Relaxed structures from a DFT study of a neutral Ge atom on Ga's site in H-covered GaP(001)-2×2

They can include metastable forms and reference structures, such as a clean host or a free molecule. Learned potentials proposed many of the starting structures, and made any amorphous part.

A slab (Ga55GeH16P64, net moment 1 μB), relaxed in r2SCAN+rVV10 with the first 28 atoms held:
136
Lattice="10.8736 0 0 0 10.8736 0 0 0 32.5" pbc="T T F"
H 0.59 0.59 6
H 6.027 0.59 6
H 2.128 2.128 6
H 7.565 2.128 6
H 4.846 4.846 6
H 10.283 4.846 6
H 0.59 6.027 6
H 6.027 6.027 6
H 2.128 7.565 6
H 7.565 7.565 6
H 4.846 10.283 6
H 10.283 10.283 6
P 1.359 1.359 6.929
P 6.796 1.359 6.929
P 4.078 4.078 6.929
P 9.514 4.078 6.929
P 1.359 6.796 6.929
P 6.796 6.796 6.929
P 4.078 9.514 6.929
P 9.514 9.514 6.929
Ga 2.718 0 8.288
Ga 8.155 0 8.288
Ga 0 2.718 8.288
Ga 5.437 2.718 8.288
Ga 2.718 5.437 8.288
Ga 8.155 5.437 8.288
Ga 0 8.155 8.288
Ga 5.437 8.155 8.288
P 4.071 1.39 9.646
P 9.505 1.394 9.646
P 1.39 4.071 9.646
P 6.83 4.068 9.646
P 4.068 6.83 9.646
P 9.508 6.827 9.646
P 1.394 9.505 9.646
P 6.827 9.508 9.646
Ga 0.028 0.028 10.975
Ga 5.464 0.027 10.986
Ga 2.776 2.776 11.028
Ga 8.213 2.776 11.038
Ga 0.027 5.464 10.987
Ga 5.464 5.464 10.975
Ga 2.775 8.213 11.039
Ga 8.212 8.212 11.027
P 1.393 1.393 12.34
P 6.829 6.83 12.34
P 6.831 1.392 12.356
P 4.129 4.127 12.376
P 9.564 4.128 12.392
P 1.392 6.831 12.357
P 4.128 9.566 12.392
P 9.565 9.565 12.374
Ga 8.197 0.04 13.725
Ga 2.746 0.055 13.725
Ga 0.053 2.747 13.724
Ga 5.48 2.756 13.725
Ga 2.759 5.478 13.724
Ga 8.182 5.491 13.725
Ga 0.04 8.197 13.725
Ga 5.489 8.183 13.725
P 4.107 1.412 15.085
P 9.564 1.391 15.085
P 1.412 4.107 15.082
P 6.83 4.124 15.084
P 4.125 6.83 15.084
P 9.541 6.851 15.085
P 6.85 9.542 15.083
P 1.391 9.564 15.084
Ga 5.476 0.034 16.411
Ga 8.203 2.763 16.417
Ga 0.039 5.477 16.41
Ga 2.759 8.2 16.416
Ga 0.04 0.04 16.472
Ga 2.764 2.767 16.473
Ga 5.473 5.471 16.467
Ga 8.196 8.199 16.478
P 1.408 1.402 17.838
P 6.832 1.405 17.752
P 9.565 4.118 17.766
P 1.397 6.839 17.758
P 6.834 6.826 17.838
P 4.122 9.549 17.765
P 9.555 9.558 17.849
P 4.11 4.129 17.853
Ga 2.8 0.018 19.157
Ga 8.161 0.083 19.155
Ga 5.502 2.731 19.155
Ga 0.032 2.794 19.165
Ga 8.226 5.444 19.158
Ga 2.72 5.523 19.176
Ga 0.069 8.162 19.164
Ga 5.438 8.199 19.162
P 4.169 1.36 20.527
P 9.515 1.461 20.505
P 6.877 4.07 20.513
P 1.362 4.177 20.548
P 9.601 6.779 20.523
P 1.457 9.511 20.506
P 6.78 9.592 20.487
P 4.057 6.881 20.56
Ga 0.048 0.044 21.712
Ga 8.184 8.201 21.714
Ga 2.779 2.772 21.769
Ga 5.477 5.454 21.765
Ga 5.491 0.023 21.987
Ga 8.19 2.762 21.992
Ga 0.027 5.475 22.04
Ga 2.741 8.23 22.039
P 1.367 1.435 23.021
P 6.802 6.873 23.023
P 9.575 9.537 22.993
P 4.15 4.094 23.133
P 6.888 1.341 23.361
P 9.491 4.141 23.464
P 1.381 6.855 23.456
P 4.095 9.621 23.461
Ga 8.423 10.841 24.538
Ga 2.659 0.316 24.607
Ga 0.038 2.573 24.581
Ga 2.938 5.463 24.624
Ga 8.079 5.733 24.607
Ga 5.509 8.052 24.586
Ga 10.693 8.266 24.595
Ge 5.305 2.841 24.785
P 1.905 3.571 25.722
P 7.462 8.951 25.693
P 0.749 10.207 25.707
P 6.095 4.925 25.789
P 10.039 0.89 25.997
P 9.022 7.377 26.021
P 3.443 2.013 26.095
P 4.536 6.484 26.051
H 1.537 3.934 27.04
H 7.138 9.316 27.02
H 1.079 9.883 27.043
H 6.41 4.552 27.116

A slab (Ga55GeH16P64), relaxed in r2SCAN+rVV10 with the first 28 atoms held:
136
Lattice="10.8736 0 0 0 10.8736 0 0 0 32.5" pbc="T T F"
H 0.59 0.59 6
H 6.027 0.59 6
H 2.128 2.128 6
H 7.565 2.128 6
H 4.846 4.846 6
H 10.283 4.846 6
H 0.59 6.027 6
H 6.027 6.027 6
H 2.128 7.565 6
H 7.565 7.565 6
H 4.846 10.283 6
H 10.283 10.283 6
P 1.359 1.359 6.929
P 6.796 1.359 6.929
P 4.078 4.078 6.929
P 9.514 4.078 6.929
P 1.359 6.796 6.929
P 6.796 6.796 6.929
P 4.078 9.514 6.929
P 9.514 9.514 6.929
Ga 2.718 0 8.288
Ga 8.155 0 8.288
Ga 0 2.718 8.288
Ga 5.437 2.718 8.288
Ga 2.718 5.437 8.288
Ga 8.155 5.437 8.288
Ga 0 8.155 8.288
Ga 5.437 8.155 8.288
P 4.071 1.39 9.646
P 9.505 1.394 9.646
P 1.39 4.071 9.645
P 6.83 4.068 9.646
P 4.068 6.83 9.646
P 9.508 6.827 9.646
P 1.394 9.505 9.646
P 6.827 9.508 9.646
Ga 0.028 0.027 10.975
Ga 5.464 0.028 10.986
Ga 2.774 2.775 11.027
Ga 8.212 2.776 11.038
Ga 0.028 5.464 10.986
Ga 5.465 5.464 10.977
Ga 2.776 8.212 11.038
Ga 8.213 8.214 11.027
P 1.393 1.393 12.34
P 6.832 6.832 12.34
P 6.829 1.393 12.357
P 4.126 4.126 12.374
P 9.565 4.129 12.391
P 1.393 6.829 12.357
P 4.128 9.565 12.391
P 9.565 9.565 12.375
Ga 8.197 0.043 13.725
Ga 2.747 0.052 13.724
Ga 0.052 2.746 13.724
Ga 5.474 2.757 13.725
Ga 2.757 5.475 13.725
Ga 8.186 5.493 13.724
Ga 0.042 8.196 13.725
Ga 5.492 8.185 13.724
P 4.105 1.408 15.087
P 9.562 1.393 15.085
P 1.409 4.105 15.085
P 6.827 4.129 15.076
P 4.128 6.828 15.079
P 9.547 6.85 15.087
P 6.851 9.546 15.085
P 1.393 9.563 15.083
Ga 5.477 0.038 16.418
Ga 8.193 2.767 16.41
Ga 0.041 5.475 16.418
Ga 2.764 8.197 16.41
Ga 0.04 0.038 16.469
Ga 2.755 2.757 16.472
Ga 5.477 5.475 16.462
Ga 8.204 8.205 16.472
P 1.397 1.397 17.845
P 6.834 1.414 17.756
P 4.118 4.119 17.837
P 9.542 4.123 17.761
P 1.414 6.834 17.756
P 6.838 6.838 17.833
P 4.122 9.542 17.761
P 9.559 9.559 17.849
Ga 2.795 0.003 19.153
Ga 8.166 0.089 19.152
Ga 5.484 2.724 19.159
Ga 10.869 2.789 19.152
Ga 2.73 5.492 19.16
Ga 8.231 5.474 19.16
Ga 0.082 8.159 19.153
Ga 5.467 8.225 19.16
P 4.167 1.337 20.514
P 9.496 1.461 20.517
P 6.878 4.079 20.512
P 1.332 4.172 20.495
P 9.619 6.789 20.514
P 4.081 6.875 20.532
P 1.464 9.492 20.5
P 6.785 9.625 20.495
Ga 0.051 0.031 21.711
Ga 2.715 2.736 21.681
Ga 8.221 8.242 21.681
Ge 5.488 5.468 21.77
Ga 5.486 0.033 22.016
Ga 8.193 2.764 22.036
Ga 0.05 5.47 22.016
Ga 2.745 8.211 22.04
P 1.39 1.392 22.983
P 4.076 4.086 22.957
P 6.87 6.881 22.956
P 9.564 9.566 22.983
P 6.837 1.397 23.448
P 9.56 4.119 23.448
P 1.393 6.839 23.45
P 4.118 9.563 23.45
Ga 2.685 0.266 24.57
Ga 0.108 2.533 24.569
Ga 5.261 2.824 24.554
Ga 2.972 5.416 24.558
Ga 8.132 5.696 24.554
Ga 5.541 7.984 24.557
Ga 10.69 8.272 24.57
Ga 8.423 10.848 24.57
P 2.043 3.489 25.644
P 6.198 4.759 25.632
P 7.467 8.913 25.644
P 0.763 10.194 25.67
P 10.07 0.887 25.999
P 3.611 1.928 25.976
P 4.636 6.321 25.962
P 9.028 7.345 25.976
H 1.712 3.848 26.972
H 6.547 4.41 26.958
H 7.108 9.244 26.972
H 1.105 9.852 27

A slab (Ga55GeH16P64, net moment 1 μB), relaxed in r2SCAN+rVV10 with the first 28 atoms held:
136
Lattice="10.8736 0 0 0 10.8736 0 0 0 32.5" pbc="T T F"
H 0.59 0.59 6
H 6.027 0.59 6
H 2.128 2.128 6
H 7.565 2.128 6
H 4.846 4.846 6
H 10.283 4.846 6
H 0.59 6.027 6
H 6.027 6.027 6
H 2.128 7.565 6
H 7.565 7.565 6
H 4.846 10.283 6
H 10.283 10.283 6
P 1.359 1.359 6.929
P 6.796 1.359 6.929
P 4.078 4.078 6.929
P 9.514 4.078 6.929
P 1.359 6.796 6.929
P 6.796 6.796 6.929
P 4.078 9.514 6.929
P 9.514 9.514 6.929
Ga 2.718 0 8.288
Ga 8.155 0 8.288
Ga 0 2.718 8.288
Ga 5.437 2.718 8.288
Ga 2.718 5.437 8.288
Ga 8.155 5.437 8.288
Ga 0 8.155 8.288
Ga 5.437 8.155 8.288
P 4.072 1.39 9.646
P 9.505 1.394 9.646
P 1.39 4.071 9.646
P 6.831 4.068 9.646
P 4.068 6.831 9.646
P 9.508 6.827 9.646
P 1.394 9.504 9.646
P 6.827 9.508 9.646
Ga 0.028 0.027 10.974
Ga 5.464 0.027 10.987
Ga 2.775 2.775 11.026
Ga 8.212 2.775 11.04
Ga 0.028 5.464 10.987
Ga 5.464 5.464 10.975
Ga 2.776 8.212 11.04
Ga 8.213 8.213 11.026
P 1.393 1.393 12.338
P 6.831 6.83 12.338
P 6.83 1.392 12.359
P 4.127 4.127 12.372
P 9.565 4.128 12.393
P 1.393 6.83 12.359
P 4.128 9.565 12.393
P 9.565 9.565 12.373
Ga 8.197 0.039 13.725
Ga 2.746 0.055 13.725
Ga 0.055 2.745 13.725
Ga 5.474 2.759 13.724
Ga 2.759 5.475 13.724
Ga 8.184 5.493 13.724
Ga 0.039 8.196 13.725
Ga 5.493 8.183 13.724
P 4.104 1.414 15.087
P 9.565 1.39 15.083
P 1.414 4.104 15.085
P 6.826 4.129 15.079
P 4.129 6.826 15.081
P 9.541 6.851 15.087
P 6.851 9.541 15.085
P 1.391 9.565 15.081
Ga 5.477 0.038 16.407
Ga 8.196 2.764 16.405
Ga 0.04 5.475 16.407
Ga 2.763 8.197 16.405
Ga 0.04 0.038 16.471
Ga 2.759 2.76 16.48
Ga 5.477 5.475 16.469
Ga 8.2 8.201 16.48
P 6.837 1.406 17.748
P 1.406 6.837 17.748
P 1.398 1.398 17.847
P 9.55 4.119 17.753
P 6.834 6.834 17.847
P 4.119 9.55 17.753
P 4.122 4.122 17.852
P 9.558 9.558 17.851
Ga 2.796 0.005 19.152
Ga 8.165 0.085 19.151
Ga 5.501 2.714 19.154
Ga 10.872 2.789 19.152
Ga 2.72 5.508 19.154
Ga 8.24 5.457 19.154
Ga 0.079 8.159 19.152
Ga 5.45 8.234 19.154
P 4.175 1.337 20.516
P 9.498 1.458 20.515
P 6.916 4.04 20.513
P 1.337 4.174 20.498
P 9.619 6.781 20.516
P 4.039 6.917 20.53
P 1.457 9.499 20.499
P 6.782 9.619 20.498
Ga 0.047 0.035 21.69
Ga 2.74 2.752 21.684
Ge 5.484 5.472 21.682
Ga 8.204 8.217 21.684
Ga 5.488 0.031 22.019
Ga 8.208 2.748 22.035
Ga 0.051 5.468 22.019
Ga 2.728 8.228 22.037
P 1.397 1.397 22.981
P 4.116 4.117 22.963
P 6.838 6.84 22.963
P 9.558 9.559 22.982
P 6.842 1.393 23.451
P 9.562 4.113 23.452
P 1.394 6.84 23.452
P 4.115 9.561 23.452
Ga 2.687 0.266 24.567
Ga 0.113 2.532 24.569
Ga 5.277 2.83 24.557
Ga 2.981 5.426 24.556
Ga 8.126 5.679 24.556
Ga 5.53 7.974 24.556
Ga 10.69 8.269 24.567
Ga 8.423 10.843 24.569
P 2.046 3.494 25.648
P 7.462 8.91 25.648
P 6.201 4.755 25.661
P 0.767 10.189 25.674
P 10.074 0.881 25.996
P 3.612 1.933 25.969
P 4.636 6.32 25.983
P 9.023 7.344 25.969
H 1.723 3.856 26.977
H 6.545 4.411 26.989
H 7.099 9.232 26.977
H 1.108 9.848 27.004

A slab (Ga55GeH16P64, net moment 1 μB), relaxed in r2SCAN+rVV10 with the first 28 atoms held:
136
Lattice="10.8736 0 0 0 10.8736 0 0 0 32.5" pbc="T T F"
H 0.59 0.59 6
H 6.027 0.59 6
H 2.128 2.128 6
H 7.565 2.128 6
H 4.846 4.846 6
H 10.283 4.846 6
H 0.59 6.027 6
H 6.027 6.027 6
H 2.128 7.565 6
H 7.565 7.565 6
H 4.846 10.283 6
H 10.283 10.283 6
P 1.359 1.359 6.929
P 6.796 1.359 6.929
P 4.078 4.078 6.929
P 9.514 4.078 6.929
P 1.359 6.796 6.929
P 6.796 6.796 6.929
P 4.078 9.514 6.929
P 9.514 9.514 6.929
Ga 2.718 0 8.288
Ga 8.155 0 8.288
Ga 0 2.718 8.288
Ga 5.437 2.718 8.288
Ga 2.718 5.437 8.288
Ga 8.155 5.437 8.288
Ga 0 8.155 8.288
Ga 5.437 8.155 8.288
P 4.071 1.39 9.647
P 9.505 1.394 9.645
P 1.39 4.071 9.646
P 6.83 4.068 9.645
P 4.068 6.831 9.646
P 9.508 6.827 9.647
P 1.394 9.505 9.646
P 6.827 9.508 9.646
Ga 0.028 0.027 10.974
Ga 5.465 0.028 10.988
Ga 2.776 2.776 11.028
Ga 8.212 2.776 11.036
Ga 0.028 5.465 10.988
Ga 5.464 5.464 10.975
Ga 2.776 8.213 11.038
Ga 8.212 8.212 11.028
P 1.393 1.392 12.34
P 6.83 6.829 12.34
P 6.831 1.395 12.356
P 4.129 4.128 12.374
P 9.563 4.127 12.391
P 1.394 6.831 12.358
P 4.127 9.564 12.392
P 9.566 9.565 12.374
Ga 8.198 0.043 13.724
Ga 2.746 0.053 13.726
Ga 0.052 2.745 13.724
Ga 5.479 2.76 13.725
Ga 2.761 5.478 13.725
Ga 8.183 5.49 13.725
Ga 0.041 8.197 13.726
Ga 5.49 8.182 13.725
P 4.106 1.414 15.083
P 9.566 1.39 15.088
P 1.412 4.105 15.079
P 6.827 4.128 15.087
P 4.128 6.828 15.089
P 9.542 6.85 15.083
P 6.85 9.545 15.079
P 1.392 9.564 15.088
Ga 5.474 0.036 16.406
Ga 8.199 2.762 16.414
Ga 0.043 5.478 16.406
Ga 2.762 8.199 16.419
Ga 0.041 0.038 16.48
Ga 2.759 2.763 16.471
Ga 5.477 5.476 16.479
Ga 8.198 8.202 16.471
P 1.409 1.399 17.848
P 6.835 1.397 17.751
P 9.56 4.121 17.756
P 1.4 6.836 17.76
P 6.836 6.848 17.845
P 4.12 9.556 17.765
P 4.109 4.12 17.85
P 9.557 9.548 17.854
Ga 5.496 2.714 19.149
Ga 8.24 5.464 19.147
Ga 2.798 0.009 19.173
Ga 8.158 0.067 19.155
Ga 0.018 2.797 19.153
Ga 2.727 5.517 19.172
Ga 0.076 8.156 19.172
Ga 5.441 8.228 19.173
P 4.18 1.342 20.543
P 9.521 1.437 20.497
P 6.867 4.092 20.466
P 1.348 4.171 20.528
P 9.614 6.777 20.541
P 4.062 6.894 20.543
P 1.455 9.501 20.527
P 6.785 9.609 20.529
Ga 0.046 0.034 21.739
Ga 2.758 2.761 21.736
Ga 5.482 5.472 21.734
Ga 8.194 8.198 21.736
Ga 2.749 8.206 22.049
Ga 5.485 0.023 22.056
Ge 8.178 2.77 22.06
Ga 0.057 5.469 22.052
P 1.398 1.404 23.033
P 4.129 4.106 23.032
P 6.847 6.827 23.031
P 9.55 9.557 23.035
P 1.403 6.835 23.485
P 4.118 9.551 23.487
P 6.795 1.346 23.566
P 9.603 4.154 23.555
Ga 2.698 0.259 24.611
Ga 0.12 2.536 24.637
Ga 5.247 2.819 24.641
Ga 2.978 5.405 24.606
Ga 8.133 5.703 24.635
Ga 5.549 7.975 24.607
Ga 10.695 8.255 24.61
Ga 8.416 10.83 24.643
P 2.038 3.485 25.743
P 6.201 4.753 25.739
P 7.472 8.909 25.745
P 0.775 10.178 25.727
P 4.63 6.323 26.03
P 10.082 0.872 26.051
P 3.597 1.909 26.057
P 9.048 7.349 26.054
H 1.698 3.835 27.07
H 6.531 4.426 27.074
H 7.123 9.246 27.074
H 1.116 9.838 27.056

A slab (Ga55GeH16P64, net moment 1 μB), relaxed in r2SCAN+rVV10 with the first 28 atoms held:
136
Lattice="10.8736 0 0 0 10.8736 0 0 0 32.5" pbc="T T F"
H 0.59 0.59 6
H 6.027 0.59 6
H 2.128 2.128 6
H 7.565 2.128 6
H 4.846 4.846 6
H 10.283 4.846 6
H 0.59 6.027 6
H 6.027 6.027 6
H 2.128 7.565 6
H 7.565 7.565 6
H 4.846 10.283 6
H 10.283 10.283 6
P 1.359 1.359 6.929
P 6.796 1.359 6.929
P 4.078 4.078 6.929
P 9.514 4.078 6.929
P 1.359 6.796 6.929
P 6.796 6.796 6.929
P 4.078 9.514 6.929
P 9.514 9.514 6.929
Ga 2.718 0 8.288
Ga 8.155 0 8.288
Ga 0 2.718 8.288
Ga 5.437 2.718 8.288
Ga 2.718 5.437 8.288
Ga 8.155 5.437 8.288
Ga 0 8.155 8.288
Ga 5.437 8.155 8.288
P 4.071 1.39 9.646
P 9.505 1.393 9.645
P 1.39 4.071 9.646
P 6.83 4.068 9.645
P 4.068 6.831 9.646
P 9.508 6.827 9.646
P 1.394 9.505 9.646
P 6.827 9.508 9.646
Ga 0.028 0.027 10.974
Ga 5.465 0.028 10.988
Ga 2.776 2.776 11.028
Ga 8.211 2.775 11.036
Ga 0.028 5.464 10.988
Ga 5.464 5.464 10.974
Ga 2.776 8.213 11.038
Ga 8.213 8.213 11.028
P 1.393 1.393 12.339
P 6.83 6.829 12.34
P 6.831 1.394 12.358
P 4.129 4.129 12.374
P 9.563 4.126 12.389
P 1.394 6.831 12.358
P 4.128 9.564 12.392
P 9.566 9.565 12.374
Ga 8.198 0.042 13.725
Ga 2.746 0.054 13.725
Ga 0.051 2.745 13.723
Ga 5.478 2.761 13.726
Ga 2.762 5.479 13.726
Ga 8.183 5.488 13.723
Ga 0.041 8.198 13.726
Ga 5.49 8.182 13.725
P 4.104 1.415 15.083
P 9.566 1.39 15.088
P 1.41 4.106 15.078
P 6.827 4.129 15.087
P 4.129 6.829 15.088
P 9.543 6.847 15.081
P 6.851 9.542 15.081
P 1.393 9.565 15.087
Ga 5.476 0.038 16.404
Ga 8.2 2.764 16.414
Ga 0.044 5.48 16.408
Ga 2.763 8.201 16.419
Ga 0.041 0.037 16.479
Ga 2.755 2.764 16.471
Ga 5.476 5.476 16.479
Ga 8.199 8.195 16.471
P 6.836 1.398 17.749
P 4.104 4.123 17.847
P 9.561 4.123 17.757
P 1.402 6.839 17.761
P 6.838 6.842 17.85
P 9.56 9.542 17.848
P 4.123 9.559 17.763
P 1.405 1.401 17.851
Ga 8.161 0.062 19.144
Ga 5.491 2.717 19.141
Ga 2.8 0.012 19.169
Ga 0.016 2.8 19.159
Ga 2.727 5.52 19.176
Ga 8.243 5.459 19.157
Ga 0.078 8.157 19.176
Ga 5.443 8.23 19.17
P 4.177 1.35 20.536
P 9.514 1.43 20.492
P 6.86 4.081 20.469
P 1.344 4.179 20.535
P 9.62 6.777 20.549
P 4.068 6.899 20.543
P 1.46 9.507 20.527
P 6.791 9.609 20.522
Ga 0.058 0.048 21.738
Ga 2.763 2.773 21.735
Ga 5.494 5.484 21.735
Ga 8.204 8.206 21.736
Ga 5.5 0.041 22.034
Ga 2.762 8.219 22.049
Ge 8.229 2.816 22.051
Ga 0.07 5.485 22.074
P 1.403 1.424 23.038
P 4.132 4.127 23.027
P 6.865 6.834 23.037
P 9.566 9.567 23.029
P 6.837 1.395 23.499
P 1.419 6.856 23.496
P 4.136 9.57 23.475
P 9.641 4.198 23.619
Ga 2.718 0.276 24.603
Ga 5.282 2.847 24.611
Ga 2.995 5.422 24.613
Ga 5.562 7.996 24.599
Ga 10.708 8.28 24.617
Ga 8.439 10.869 24.613
Ga 0.153 2.564 24.664
Ga 8.157 5.742 24.667
P 6.219 4.774 25.739
P 7.471 8.965 25.728
P 0.795 10.202 25.726
P 2.088 3.488 25.756
P 3.652 1.912 26.039
P 4.649 6.345 26.031
P 10.096 0.89 26.05
P 9.047 7.412 26.069
H 1.761 3.83 27.088
H 6.528 4.427 27.075
H 7.114 9.317 27.051
H 1.132 9.857 27.056

A slab (Ga55GeH16P64, net moment 1 μB), relaxed in r2SCAN+rVV10 with the first 28 atoms held:
136
Lattice="10.8736 0 0 0 10.8736 0 0 0 32.5" pbc="T T F"
H 0.59 0.59 6
H 6.027 0.59 6
H 2.128 2.128 6
H 7.565 2.128 6
H 4.846 4.846 6
H 10.283 4.846 6
H 0.59 6.027 6
H 6.027 6.027 6
H 2.128 7.565 6
H 7.565 7.565 6
H 4.846 10.283 6
H 10.283 10.283 6
P 1.359 1.359 6.929
P 6.796 1.359 6.929
P 4.078 4.078 6.929
P 9.514 4.078 6.929
P 1.359 6.796 6.929
P 6.796 6.796 6.929
P 4.078 9.514 6.929
P 9.514 9.514 6.929
Ga 2.718 0 8.288
Ga 8.155 0 8.288
Ga 0 2.718 8.288
Ga 5.437 2.718 8.288
Ga 2.718 5.437 8.288
Ga 8.155 5.437 8.288
Ga 0 8.155 8.288
Ga 5.437 8.155 8.288
P 4.071 1.392 9.644
P 9.505 1.393 9.647
P 1.391 4.071 9.647
P 6.83 4.068 9.645
P 4.068 6.83 9.647
P 9.509 6.827 9.646
P 1.394 9.504 9.646
P 6.828 9.508 9.646
Ga 0.027 0.025 10.977
Ga 5.465 0.032 10.983
Ga 2.774 2.774 11.029
Ga 8.21 2.775 11.037
Ga 0.028 5.464 10.987
Ga 5.466 5.464 10.977
Ga 2.776 8.212 11.039
Ga 8.213 8.212 11.028
P 1.391 1.391 12.342
P 6.83 6.832 12.342
P 6.833 1.389 12.36
P 4.131 4.124 12.374
P 9.561 4.127 12.389
P 1.394 6.827 12.359
P 4.128 9.573 12.385
P 9.566 9.562 12.378
Ga 8.199 0.037 13.731
Ga 2.745 0.051 13.726
Ga 0.044 2.742 13.722
Ga 5.479 2.755 13.726
Ga 2.763 5.473 13.724
Ga 8.184 5.489 13.724
Ga 0.041 8.192 13.729
Ga 5.491 8.198 13.716
P 4.108 1.408 15.088
P 9.564 1.385 15.096
P 1.409 4.098 15.075
P 6.831 4.123 15.085
P 4.13 6.84 15.066
P 9.543 6.845 15.09
P 6.854 9.542 15.094
P 1.393 9.56 15.089
Ga 5.47 0.03 16.418
Ga 8.199 2.762 16.422
Ga 0.044 5.466 16.408
Ga 5.482 5.498 16.445
Ga 2.762 8.188 16.414
Ga 0.043 0.029 16.485
Ga 2.749 2.755 16.465
Ga 8.203 8.194 16.488
P 6.85 1.38 17.774
P 9.573 4.1 17.762
P 4.081 4.177 17.784
P 1.396 6.83 17.755
P 4.129 9.532 17.764
P 1.418 1.382 17.859
P 6.847 6.818 17.853
P 9.561 9.546 17.865
Ga 8.171 0.056 19.193
Ge 5.475 2.718 19.179
Ga 0.018 2.768 19.171
Ga 8.252 5.425 19.161
Ga 2.717 5.517 19.164
Ga 0.074 8.139 19.173
Ga 5.451 8.203 19.172
Ga 2.803 10.843 19.173
P 9.52 1.428 20.542
P 6.938 4.034 20.537
P 1.37 4.141 20.522
P 9.628 6.743 20.541
P 4.074 6.864 20.538
P 1.47 9.464 20.529
P 6.796 9.572 20.533
P 4.187 1.25 20.586
Ga 0.063 0 21.734
Ga 2.772 2.723 21.734
Ga 5.491 5.436 21.728
Ga 8.205 8.157 21.735
Ga 0.068 5.426 22.047
Ga 8.214 2.721 22.057
Ga 2.767 8.171 22.054
Ga 5.503 10.831 22.08
P 1.419 1.359 23.029
P 4.14 4.073 23.022
P 6.849 6.789 23.027
P 9.572 9.514 23.023
P 6.856 1.351 23.484
P 9.578 4.076 23.491
P 1.42 6.792 23.484
P 4.134 9.494 23.515
Ga 2.71 0.213 24.612
Ga 0.126 2.498 24.615
Ga 5.281 2.776 24.604
Ga 2.999 5.363 24.608
Ga 8.149 5.649 24.606
Ga 5.556 7.915 24.628
Ga 10.715 8.219 24.603
Ga 8.433 10.801 24.609
P 2.057 3.437 25.724
P 6.232 4.691 25.724
P 7.487 8.874 25.724
P 0.783 10.144 25.724
P 10.087 0.838 26.034
P 3.627 1.87 26.031
P 4.659 6.251 26.046
P 9.058 7.308 26.027
H 1.728 3.778 27.057
H 6.572 4.342 27.052
H 7.158 9.21 27.058
H 1.118 9.805 27.055

A slab (Ga55GeH16P64, net moment 1 μB), relaxed in r2SCAN+rVV10 with the first 28 atoms held:
136
Lattice="10.8736 0 0 0 10.8736 0 0 0 32.5" pbc="T T F"
H 0.59 0.59 6
H 6.027 0.59 6
H 2.128 2.128 6
H 7.565 2.128 6
H 4.846 4.846 6
H 10.283 4.846 6
H 0.59 6.027 6
H 6.027 6.027 6
H 2.128 7.565 6
H 7.565 7.565 6
H 4.846 10.283 6
H 10.283 10.283 6
P 1.359 1.359 6.929
P 6.796 1.359 6.929
P 4.078 4.078 6.929
P 9.514 4.078 6.929
P 1.359 6.796 6.929
P 6.796 6.796 6.929
P 4.078 9.514 6.929
P 9.514 9.514 6.929
Ga 2.718 0 8.288
Ga 8.155 0 8.288
Ga 0 2.718 8.288
Ga 5.437 2.718 8.288
Ga 2.718 5.437 8.288
Ga 8.155 5.437 8.288
Ga 0 8.155 8.288
Ga 5.437 8.155 8.288
P 4.071 1.392 9.645
P 9.504 1.394 9.648
P 1.392 4.071 9.645
P 6.831 4.067 9.647
P 4.067 6.831 9.647
P 9.507 6.827 9.645
P 1.394 9.504 9.648
P 6.827 9.507 9.645
Ga 0.027 0.027 10.978
Ga 5.464 0.028 10.982
Ga 2.773 2.774 11.028
Ga 8.212 2.776 11.042
Ga 0.027 5.464 10.982
Ga 5.464 5.464 10.974
Ga 2.776 8.212 11.042
Ga 8.213 8.214 11.027
P 1.392 1.392 12.344
P 6.83 6.83 12.34
P 6.83 1.389 12.358
P 4.127 4.127 12.375
P 9.569 4.128 12.391
P 1.389 6.829 12.357
P 4.128 9.569 12.391
P 9.564 9.564 12.378
Ga 8.198 0.042 13.731
Ga 2.745 0.051 13.731
Ga 0.051 2.744 13.731
Ga 5.47 2.749 13.72
Ga 2.749 5.47 13.719
Ga 8.194 5.497 13.719
Ga 0.042 8.197 13.73
Ga 5.496 8.194 13.718
P 4.103 1.412 15.093
P 9.566 1.387 15.093
P 1.413 4.102 15.091
P 6.857 4.099 15.059
P 4.098 6.858 15.058
P 9.542 6.85 15.092
P 6.851 9.541 15.09
P 1.388 9.565 15.091
Ga 5.476 0.037 16.416
Ga 8.206 2.752 16.428
Ga 0.039 5.474 16.416
Ga 2.751 8.206 16.427
Ga 0.038 0.035 16.487
Ga 2.75 2.751 16.489
Ge 5.473 5.472 16.491
Ga 8.204 8.205 16.486
P 6.835 1.396 17.764
P 9.558 4.117 17.768
P 1.397 6.833 17.764
P 4.118 9.556 17.768
P 1.397 1.395 17.864
P 4.082 4.079 17.912
P 6.867 6.865 17.898
P 9.556 9.554 17.868
Ga 2.796 0.008 19.179
Ga 8.16 0.075 19.178
Ga 5.515 2.702 19.193
Ga 0.004 2.788 19.179
Ga 8.245 5.435 19.189
Ga 2.71 5.52 19.192
Ga 0.07 8.152 19.179
Ga 5.431 8.237 19.188
P 9.495 1.455 20.544
P 6.891 4.058 20.533
P 1.339 4.17 20.538
P 4.057 6.893 20.548
P 1.454 9.496 20.529
P 6.78 9.61 20.536
P 4.175 1.333 20.554
P 9.615 6.775 20.552
Ga 0.043 0.033 21.735
Ga 2.755 2.761 21.737
Ga 5.48 5.47 21.738
Ga 8.189 8.195 21.737
Ga 5.485 0.025 22.065
Ga 8.186 2.764 22.058
Ga 0.048 5.463 22.065
Ga 2.746 8.204 22.059
P 1.398 1.396 23.028
P 4.118 4.116 23.031
P 6.834 6.832 23.031
P 9.553 9.552 23.028
P 6.836 1.397 23.494
P 9.551 4.113 23.496
P 1.4 6.833 23.495
P 4.116 9.549 23.496
Ga 2.69 0.255 24.611
Ga 0.105 2.535 24.612
Ga 5.259 2.823 24.614
Ga 2.978 5.409 24.616
Ga 8.125 5.69 24.615
Ga 5.54 7.97 24.616
Ga 10.694 8.259 24.61
Ga 8.414 10.844 24.611
P 2.031 3.481 25.727
P 6.201 4.747 25.734
P 7.468 8.918 25.727
P 0.765 10.184 25.728
P 10.07 0.878 26.036
P 3.599 1.913 26.034
P 4.633 6.315 26.042
P 9.036 7.35 26.035
H 1.695 3.816 27.059
H 6.54 4.409 27.065
H 7.134 9.255 27.059
H 1.102 9.847 27.059
